Calculated properties

According to harmonic transition-state theory on rev-vdW-DF2, the reaction Ir(EtCp)(chd)* + O* → Ir(cyclo[CH2CHCHCHCHCH])(EtCp)* + OH* on Ir(100) (chd: 1,3-cyclohexadiene) (remark: this method missed its lab check on barriers; an adsorbed state has a lower form, perhaps behind a barrier; a lower path, on which other bonds change too, may exist) has a common logarithm of the rate constant of the forward reaction in s⁻¹ per site, at 200 °C and unit coverages of 0.3, a common logarithm of the rate constant of the forward reaction in s⁻¹ per site, at 300 °C and unit coverages of 2.4 and a common logarithm of the rate constant of the forward reaction in s⁻¹ per site, at 400 °C and unit coverages of 3.9.

According to harmonic transition-state theory on r2SCAN+rVV10//rev-vdW-DF2, the reaction RuCl2(CO)3* + Zn* → RuCl(CO)3* + ZnCl* on Ru(0001) precovered with 15.7 Zn per nm² (1.59 nm² cell) (remark: the same calculation in rev-vdW-DF2 missed its lab check on clean surfaces' barriers; it may split as it lands; may be too fast, as any rise to the separated fragments isn't counted) has a common logarithm of the rate constant of the forward reaction in s⁻¹ per site, at 200 °C and unit coverages of 13.0, a common logarithm of the rate constant of the forward reaction in s⁻¹ per site, at 300 °C and unit coverages of 13.1 and a common logarithm of the rate constant of the forward reaction in s⁻¹ per site, at 400 °C and unit coverages of 13.1.

At the harmonic transition-state theory on r2SCAN+rVV10//rev-vdW-DF2 level, the reaction RhCl3* → RhCl2* + Cl* on Rh(111) precovered with 23.8 B per nm² (1.01 nm² cell) (remark: the same calculation in rev-vdW-DF2 missed its lab check on clean surfaces' barriers; the surface itself rearranges; the layer rearranges into a lower form than its reference; an adsorbed state may be short-lived; it may split as it lands; the layer has a lower arrangement that the search missed; the saddle has no imaginary mode on a rigid slab; counts from the reactant's rearranged layer; the saddle is mainly another motion than the bond's breaking; the slab's lower magnetic state isn't used; may be too fast, as any rise to the separated fragments isn't counted) shows a log10 of the rate constant of the forward reaction in s⁻¹ at 200 °C of 12.1, a log10 of the rate constant of the forward reaction in s⁻¹ at 300 °C of 12.2 and a log10 of the rate constant of the forward reaction in s⁻¹ at 400 °C of 12.2.

According to harmonic transition-state theory on RPBE//rev-vdW-DF2, the reaction MoH2(EtCp)2* → MoH2(cyclo[C(CH2CH2)CHCHCHCH])(EtCp)* + H* on Mo(110) precovered with 9.1 H per nm² (A = 1.75 nm²) (remark: an adsorbate's ring lies on the surface, and has nearly left its metal; may be too fast, as any rise to the separated fragments isn't counted) has a log10 of the rate constant of the forward reaction in s⁻¹ at 200 °C of -0.3, a log10 of the rate constant of the forward reaction in s⁻¹ at 300 °C of 1.9 and a log10 of the rate constant of the forward reaction in s⁻¹ at 400 °C of 3.3.